First-principles data

Calculations on Pt₈Cu₃Ag (P-4m2, tetragonal) with EAM (force field) (remark: doubtful: the cell and its end members may not have kept one structure) yield a mixing enthalpy with respect to Fd-3m Pt₂Ag and Fd-3m Pt₂Cu of 3.639 meV atom⁻¹.

Calculations on Pt8CuAg3 (P-4m2) with GGA-PBEsol (remark: doubtful: the cell and its end members may not have kept one structure) yield a mixing enthalpy with respect to Fd-3m Pt₂Ag and Fd-3m Pt₂Cu of 2.309 meV atom⁻¹.